First-principles data

formula & symmetry & theory & result \\
\hline
platinum gallium telluride (PtGa$_{2}$Te$_{4}$) & I4/m & r2SCAN+rVV10 & min ω$_{opt}$(Γ) 68 cm⁻¹; frequency of the highest optical mode at the Γ point (LO–TO splitting included) 236 cm⁻¹; polar coupling factor 1/ε(∞) − 1/ε(0) 0.0136 \\
LaPS & Pnma & r2SCAN+rVV10 & min ω$_{opt}$(Γ) 46 cm⁻¹; frequency of the highest optical mode at the Γ point (LO–TO splitting included) 441 cm⁻¹; frequency of the softest polar mode 116 cm⁻¹; zero-frequency birefringence 0.15 \\
lithium cobalt fluoride (LiCoF$_{4}$) & Cmmm & r2SCAN+U & min ω$_{opt}$(Γ) 73 cm⁻¹; frequency of the highest optical mode at q = 0 neglecting LO–TO splitting 569 cm⁻¹ \\
rubidium sodium niobium oxide (RbNaNb$_{2}$O$_{6}$) & R3 & r2SCAN+rVV10 & min ω$_{opt}$(Γ) 65 cm⁻¹; frequency of the highest optical mode at the Γ point (LO–TO splitting included) 916 cm⁻¹ \\
K2MoO2S2 & C2/c & r2SCAN+rVV10 & min ω$_{opt}$(Γ) 42 cm⁻¹; frequency of the highest optical mode at the Γ point (LO–TO splitting included) 910 cm⁻¹ \\
thallium chloride (TlCl) & Cmcm & r2SCAN+rVV10 & min ω$_{opt}$(Γ) 24 cm⁻¹; frequency of the highest optical mode at the Γ point (LO–TO splitting included) 179 cm⁻¹; smallest eigenvalue of the total (electronic + ionic) static dielectric tensor 16.69 \\
TaO2Br & Cmcm & r2SCAN+D4 & min ω$_{opt}$(Γ) 49 cm⁻¹; frequency of the highest optical mode at the Γ point (LO–TO splitting included) 876 cm⁻¹; smallest eigenvalue of the total (electronic + ionic) static dielectric tensor 6.23 \\
strontium beryllium arsenide (SrBe$_{2}$As$_{2}$) & P$\bar{3}$m1 & r2SCAN+rVV10 & min ω$_{opt}$(Γ) 84 cm⁻¹; frequency of the highest optical mode at the Γ point (LO–TO splitting included) 500 cm⁻¹ \\